Computed values

* InGaZnO4, recoiling O atom, layered, Ga/Zn-ordered structure, axes b < a < c, bonded to 3 In and 1 Zn, 182-atom cell at 0 K, kicked about 3° off [001], 60° from pointing at a bonded neighbour, on a line that passes 1.7 Å from the Zn atom 4.1 Å ahead, one trajectory after a recoil of 14.3 eV: r2SCAN molecular dynamics number of surviving Ga vacancies 0.00, number of surviving In vacancies 0.00, number of surviving O vacancies 1, number of surviving Zn vacancies 0.00, number of displaced atoms remaining (interstitial, off-site or antisite) 1, number of same-species replacements 0.00